crystal; space group; method; result; lab value
monoclinic actinium gold iodide Ac4AuI5; C2/m, #12; r²SCAN+rVV10; "plasma frequency 1.09 eV; Fermi velocity v_F (rms) 2.34 ×10⁵ m/s; bulk resistivity × electron mean free path 104 ×10⁻¹⁶ Ω m²; lowest Drude plasma frequency 0.66 eV; ω_p,max 1.36 eV; resistivity–mean free path product along the best axis 67.2 ×10⁻¹⁶ Ω m²"; -
AgIrVO6; P-31c; r2SCAN meta-GGA; "plasma frequency 0.72 eV; Fermi velocity v_F (rms) 1.19 ×10⁵ m/s; bulk resistivity × electron mean free path 122 ×10⁻¹⁶ Ω m²; lowest Drude plasma frequency 0.69 eV; ω_p,max 0.74 eV; resistivity–mean free path product along the best axis 118 ×10⁻¹⁶ Ω m²"; -
tetragonal V-Zn-Al compound VZnAl2; I-4m2, #119; r2SCAN meta-GGA; "absorption cross section per particle volume (C_abs/V) for a small sphere immersed in water, 400 to 700 nm 9.8 μm²/μm³; absorption cross section per particle volume (C_abs/V) for a small sphere immersed in water, 700 to 1350 nm 5.4 μm²/μm³"; -
trigonal barium calcium aluminum oxide BaCaAl4O8; P-31m, #162; r2SCAN meta-GGA; "Ca quadrupolar coupling constant C_Q (absolute value) 1.56 MHz; highest nuclear quadrupole resonance frequency of calcium 0.335 MHz; electric field gradient (EFG) V_zz at aluminum nuclei 0.50 ×10²¹ V/m²; Al quadrupolar asymmetry parameter η_Q 0.00; Al quadrupolar coupling constant C_Q (absolute value) 1.79 MHz; highest nuclear quadrupole resonance frequency of aluminum 0.537 MHz"; -
HgNbI6; C2/m; r²SCAN+rVV10 shifted to the HSE06 gap; "calculated excess of the optical onset over the energy gap 0.12 eV; direct absorption edge (α = 10 μm⁻¹) 1.68 eV; ideal PCE at 0.5 μm absorber thickness (direct transitions only) 28.9 %"; -
triclinic UH12C8O6; P-1, #2; r²SCAN+SOC; "valence-band spin-splitting energy 0.00 meV; valence-band spin-splitting constant 0.00 eV Å; spin-orbit-induced spin splitting in the conduction band 0.00 meV; spin-splitting coefficient α for conduction electrons 0.00 eV Å"; -
hexagonal calcium gold zinc arsenide Ca2AuZn2As3; P6_3/mmc, #194; r2SCAN meta-GGA; E_form -0.85 eV/atom; -
hexagonal CSTiZr; P6_3mc, #186; r2SCAN meta-GGA; density of electronic states at ε_F 0.22 per eV per atom; -
HoMoO4Cl; C2/m; r2SCAN meta-GGA; "Cl quadrupolar coupling constant C_Q (absolute value) 7.96 MHz; highest nuclear quadrupole resonance frequency of chlorine 4.11 MHz"; -
BaCoRuO5; P-1; r²SCAN+U; incompressibility 89 GPa; -
SrAuAl2; Cmcm; r2SCAN meta-GGA; "average Sr Bader charge 1.35 e; average Au Bader charge -3.30 e; average Al Bader charge 0.98 e"; -
double perovskite Ba2O6SbSc; -; r2SCAN meta-GGA; "convex hull distance ΔE_hull 0.0 meV per atom; cohesive energy 5.72 eV/atom; mass per unit volume 6.42 g/cm^3; energy of formation including the spin-orbit interaction -2.950 eV/atom"; Ba2O6SbSc (tetragonal): density 6.54 g/cm³
1T-CrSe2; -; r²SCAN+rVV10; incompressibility 49 GPa; -
tetragonal Cr-Mn-Ni compound CrMnNi14; P4/mmm, #123; r2SCAN meta-GGA; "Cr atomic magnetic moment μ(Cr) 2.64 μ_B; Mn atomic magnetic moment μ(Mn) 3.60 μ_B"; -
tetragonal Ag-In compound Ag4In; I4/m, #87; r2SCAN meta-GGA; "L* (CIELAB colour) 88; a* value 4; CIE 1976 b* coordinate 4; colour coordinate C* (CIELAB) 5"; -
trigonal potassium zinc fluoride K3Zn2F9; P-3m1, #164; r2SCAN meta-GGA; E_form -2.45 eV/atom; -